{"formula": "rhombohedral AuAg6", "sg": "R-3m, no. 166", "case": "5 GPa", "xc": "LDA", "mean density of states in a window of roughly ±0.2 eV centred on EF [states/eV per atom]": 0.271}
{"formula": "rhombohedral PdZnO2", "sg": "R-3m, no. 166", "case": "strained +3.6% in shear between [1-100] and [0001]", "xc": "PBEsol", "mean density of states in a window of roughly ±0.2 eV centred on EF [states/eV per atom]": 0.673, "average band velocity magnitude at EF [10⁵ m/s]": 3.768, "strain energy Es [meV atom⁻¹]": 2.196, "shear component of the stress tensor [GPa]": 1.701}
{"formula": "ScHfAu4Si2", "sg": "Amm2", "case": "on the lattice of ScHfPt4Si2", "xc": "LDA", "mean density of states in a window of roughly ±0.2 eV centred on EF [states/eV per atom]": 0.319}
{"formula": "MnPtNi2", "sg": "P4/mmm", "case": "at 2.5 GPa", "xc": "PBEsol", "mean density of states in a window of roughly ±0.2 eV centred on EF [states/eV per atom]": 1.064, "average band velocity magnitude at EF [10⁵ m/s]": 2.747, "spin polarization near EF [%]": 19.27, "maximum site-projected spin moment [μB]": 3.266}
{"formula": "NiCu5Sn2", "sg": "Pmm2", "xc": "PBEsol", "mean density of states in a window of roughly ±0.2 eV centred on EF [states/eV per atom]": 0.342}
{"formula": "tetragonal ZrHf2N", "sg": "P4/nmm, no. 129", "xc": "PBEsol+SOC", "mean density of states in a window of roughly ±0.2 eV centred on EF [states/eV per atom]": 0.716}
{"formula": "Zr2C", "sg": "P-3m1", "xc": "PBEsol", "mean density of states in a window of roughly ±0.2 eV centred on EF [states/eV per atom]": 0.700, "average band velocity magnitude at EF [10⁵ m/s]": 2.910, "G_VRH [GPa]": 53.79, "polycrystalline Young's modulus (Hill) [GPa]": 140.4, "elastic modulus C11 [GPa]": 288.8, "elastic modulus C12 [GPa]": 51.75}
{"formula": "hexagonal ZrPo", "sg": "P6_3/mmc, no. 194", "case": "under uniaxial strain of +1.5% in the [1-100] direction", "xc": "MS1", "mean density of states in a window of roughly ±0.2 eV centred on EF [states/eV per atom]": 0.310, "strain energy Es [meV atom⁻¹]": 1.357, "uniaxial stress (+ tensile, − compressive) [GPa]": 1.226}